Crystal  Symmetry  Case  Theory  Remark  Result
tetragonal ZnCoO2  No. 115  neutral interstitial oxygen, supercell size: 32 atoms  r²SCAN  -  DOS within ~0.4 eV of E_F 0.209 states/eV per atom; total spin moment m_s of the cell 0.000 μ_B; largest single-site spin moment (m_max) 2.313 μ_B
hexagonal Ru3YB2  No. 191  lutetium-on-yttrium substitution, 25% Lu-doped  r²SCAN  -  DOS within ~0.4 eV of E_F 0.635 states/eV per atom
tetragonal Co2RuTa  No. 123  palladium-on-ruthenium substitution, 12.5% Pd-doped  GGA-PBE  -  DOS within ~0.4 eV of E_F 1.084 states/eV per atom
rhombohedral AuPd  No. 166  (0001) biaxial strain ε = -0.5% (a {111} plane of the underlying cubic structure)  LDA (VWN)  doubtful  DOS within ~0.4 eV of E_F 0.655 states/eV per atom
W3Ge2Si4  C2/m  Ga substituting for Si (next to 1 Ge, 4 Si and 5 W), 25% Ga  r²SCAN  -  DOS within ~0.4 eV of E_F 0.253 states/eV per atom
Co3PtGeSi3  R3  -  GGA-PBE  -  DOS within ~0.4 eV of E_F 0.395 states/eV per atom
monoclinic TiTa2CN2  No. 6  boron-on-carbon substitution, 25% B-doped  GGA-PBEsol  -  DOS within ~0.4 eV of E_F 0.407 states/eV per atom
Ba5Si3  P4/ncc  La substituting for Ba (13-fold site), 1 in 20  revPBE  -  DOS within ~0.4 eV of E_F 0.614 states/eV per atom